First-principles data

Crystal & Symmetry & Case & Method & Formation energy [eV/atom] \\
\hline
GeN₂Sn & #46 & - & DFT-PBEsol & -0.01 \\
Ba3Sr3Pb2SO & I-42m & - & SevenNet-0 (machine-learned potential) & -1.23 \\
Fe-Pt-Ni-Pd compound Fe₂Pt₂NiPd & #1 & - & DFT-PBE & -0.13 \\
S₅Te₃W₄ & - & isolated sheet & DFT-PBEsol & -0.57 \\